Calculated properties

When Ta2ZrHfGe2 (space group I4mm) is calculated with DFT (r2SCAN), the mean density of states in a window of roughly ±0.4 eV centred on E_F is 0.439 states/eV per atom.
We ran PET-MAD-S 1.6 (machine-learned potential) on La2AuZnGe2 (space group P-6m2) and found that its enthalpy of formation is -0.88 eV atom⁻¹.
When SrPt2SnSi (space group P4/nmm) is calculated with DFT (PBEsol) (remark: doubtful: the cells may differ in a second way, such as a distortion that only some of them made, so their differences needn't come from the stated change), the mean density of states in a window of roughly ±0.4 eV centred on E_F is 0.442 states/eV per atom.
We ran DFT (r2SCAN) on ZrHfO4 (space group Pm) (3 + 3 superlattice) (remark: doubtful) and found that its direction-averaged hole mass m_h (harmonic mean) is 2.910 m0.
We ran AM05 on V2KCsN4 (space group F-43m) (remark: doubtful: it includes the strain energy of another functional's geometry) and found that its enthalpy of formation is -0.75 eV atom⁻¹.
When Nb2Te2S (space group C2/m) is calculated with GAM (remark: doubtful: it includes the strain energy of another functional's geometry), the enthalpy of formation is -0.24 eV atom⁻¹.
When BaPt2Ag2Au (space group Cccm) is calculated with r2SCAN+rVV10, the mean density of states in a window of roughly ±0.4 eV centred on E_F is 0.317 states/eV per atom.
We ran SG4 on Zr2ScLaP4 (space group P21/m) (2 + 2 superlattice) and found that its enthalpy of formation is -1.47 eV atom⁻¹.
We ran hybrid DFT (HSE06) on AlSe (space group Fm-3m) and found that its enthalpy of formation is -0.46 eV atom⁻¹.
When IrGaV6 (space group Pm-3) (1 + 1 superlattice) is calculated with DFT (r2SCAN), the enthalpy of formation is -0.41 eV atom⁻¹.
When PbSnO2 (space group P21/m) (4 + 4 superlattice) is calculated with r2SCAN+D3(BJ), the mean bond length at the Sn site for 4-fold coordination is 2.211 Å and the mean bond length at the Pb site for 4-fold coordination is 2.335 Å.
We ran DFT (LDA) on Mo2TiTaNb3 (space group R-3m) (2 + 2 superlattice) (remark: doubtful: it includes the strain energy of another functional's geometry) and found that its enthalpy of formation is -0.07 eV atom⁻¹.
When GaZnRu2Cr (space group P4/mmm) (1 + 1 superlattice) is calculated with DFT (PBEsol), the atomic volume is 13.1 Å^3/atom.
When SrPt3B (space group P4mm) is calculated with DFT (r2SCAN), the atomic volume is 16.5 Å^3/atom.
We ran optPBE-vdW on NiMnSeS (space group Pmm2) (1 + 1 superlattice) and found that its atomic volume is 18.2 Å^3/atom.
We ran DFT (PBEsol) on ZrSnGe2O8 (space group Cmmm) (1 + 1 superlattice) and found that its atomic volume is 11.0 Å^3/atom.